At the r2SCAN+rVV10 level, the (1 0 1) Al₂SbAs surface in I-42d (top layer half a layer of Al, then As, from the bulk band edges) shows an electron affinity of 4.33 eV.
According to r2SCAN+rVV10, the (0 0 1) MoO₃-II surface in P2₁/m (top layer O, then Mo, from the bulk band edges) has an electron affinity of 6.56 eV. In the lab, MoO3 (Pnma) shows an electron affinity of 6.4 eV.
According to r2SCAN, the (001) surface of CaYCuSe2S in Cmcm (ending in half a plane of CaCuS over Se, from the bulk band edges) has an electron affinity of 3.62 eV.
According to r2SCAN+rVV10, the (1 1 0) Cu₂InGaTe₂Se₂ surface in C2 (top layer Te, then In, from the bulk band edges) has an electron affinity of 4.45 eV.
At the r2SCAN+rVV10 level, the (0 1 1) C₈H₆Br₂CdN₄ surface in Cmcm (top layer 2 H, then 4 H, from the bulk band edges) shows an electron affinity of 4.50 eV.
According to HSE06, the (11-23) huntite-type YGa₃(BO₃)₄ surface (top layer half a layer of O, then half a layer of Ga, B, 2 O, half a layer of O, O, half a layer of B, Ga, 2 O, 2 O, B (out of BO) and 2 Ga, from the bulk band edges) has an electron affinity of 1.83 eV.
At the r2SCAN+U level, the (100) surface of double perovskite Ba2MnWO6 in Fm-3m (ending in O over 2 Ba, from the bulk band edges) shows an electron affinity of 0.81 eV.
At the r2SCAN level, the (0001) NASICON-type SrZr₄(PO₄)₆ surface (top layer Zr, then 3 O, from the bulk band edges) shows an electron affinity of 3.44 eV.